{"compound": "TiZrC (Ti fraction 0.5)", "space_group": "Fm-3m", "system": "configurationally random alloy", "method": "r²SCAN", "E_mix [meV per atom]": 77.7, "regular-solution coefficient of the mixing energy [eV per shared site]": 0.622, "density [g/cm^3]": 5.81, "excess volume over the linear Vegard interpolation between end members [%]": 1.1}